First-principles data

A titanium atom occupying a niobium lattice site (TiNb) (next to 8 Nb) in Nb3Ru (#225) (1 of 24 replaced) was studied in HSE06 hybrid DFT, where its N(E) within ~0.4 eV of EF equals 0.548 states/eV per atom.

Ba7Bi3O2 (#139) was studied in GGA-PBEsol, where its N(E) within ~0.4 eV of EF equals 0.449 states/eV per atom.

Within WC, bct indium is found to have a N(E) within ~0.4 eV of EF of 0.464 states/eV per atom.

Within HSE06 hybrid DFT, a fluorine atom occupying an oxygen lattice site (FO) (next to 4 La) in La2Ir2O7 (#227) (1 of 28 replaced) is found to have a N(E) within ~0.4 eV of EF of 0.273 states/eV per atom.

A lanthanum atom occupying an yttrium lattice site (LaY) in CaYSn2 (#123) (doped with 10% lanthanum) was studied in GGA-PBEsol, where its N(E) within ~0.4 eV of EF equals 0.606 states/eV per atom.

A chlorine atom occupying a carbon lattice site (ClC) in Ni3C (nickel carbide) (#167) (1 of 8 replaced) was studied in rVV10 (remark: doubtful: the average over energy may be far from the value at the Fermi level itself, and can even change the other way), where its N(E) within ~0.4 eV of EF equals 0.650 states/eV per atom.

Within HSE06 hybrid DFT, Sc2BiTe (#12) is found to have a N(E) within ~0.4 eV of EF of 0.465 states/eV per atom.

A neutral missing iron atom (Va_Fe) in V2WFe (#225) (supercell size: 32 atoms) was studied in BEEF-vdW (remark: doubtful: the average over energy may be far from the value at the Fermi level itself, and can even change the other way), where its N(E) within ~0.4 eV of EF equals 0.801 states/eV per atom.